r2SCAN predicts that trigonal strontium gallium tantalum oxide (Sr3Ga2TaO9) (P-3m1, No. 164) has an elastic constant C11 of 292 GPa, an elastic constant C12 of 112 GPa, an elastic constant C13 of 112 GPa, an elastic constant C33 of 299 GPa, an elastic constant C44 of 90.1 GPa and an elastic constant C14 of 2.0 GPa. r2SCAN gives tetragonal barium gold fluoride (Ba8Au5F) (I-4, No. 82) a plasma frequency of 1.66 eV, a root-mean-square Fermi velocity of 2.59 ×10⁵ m/s, a ρ_0λ product of 49.6 ×10⁻¹⁶ Ω m², a minimum plasma frequency of 1.55 eV, a Drude plasma energy (maximum over directions) of 1.71 eV and an electrical resistivity times electron mean free path (ρ·λ) for transport along the best axis of 47.4 ×10⁻¹⁶ Ω m².